With r2SCAN+rVV10, we obtain for InBiO4 (P2/c, No. 13) a calculated Eg^dir of 0.230 eV. With rMS-RPBEl, we obtain for As4Se3Te3 (Cm, No. 8) ((100) in-plane biaxial strain of -2%) a calculated Eg^dir of 0.564 eV. Calculations on In2Ga2AlAs5 (R3m, No. 160) with HSE06 yield a calculated Eg^dir of 0.734 eV. With HSE06, we obtain for ZnGaAsS (R3m) (+0.75% biaxial strain in the (0001) plane) a calculated Eg^dir of 1.927 eV.